{"compound": "Fe₃Ga₂", "space_group": "R3̄m, No. 166", "method": "DFT (r2SCAN)", "magnetization [T]": 1.11, "P(EF) [%]": -35}